monoclinic KLiPRb (P2$_1$/m) / LDA / conduction-band effective mass 0.17 m_0
rhombohedral CdCr$_2$O$_6$V (R3) / PBEsol / atomic volume 10.2 A^3/atom
RuAgCo2Al4 (I4/mmm) / PBEsol / wavenumber of the lowest-lying optical phonon at the Brillouin zone centre (negative if imaginary) 124.7 cm-1
rhombohedral S$_5$SeTi$_3$ (R3) / GFN1-xTB (tight binding) (remark: doubtful: it relaxed to a cell whose proportions differ from the given one's by over 8%) / atomic volume 17.6 A^3/atom